DFT results

Formula  Symmetry  Functional  Calculated band gap [eV]
Ta$_2$Cr$_4$Zn$_3$C$_3$  C2/c, monoclinic  r2SCAN  0.00
Na2SrBr4  Imma  HSE06  5.48
VF4  Pbam  HSE06  4.00
HgAsP  P3m1, trigonal  HSE06  0.71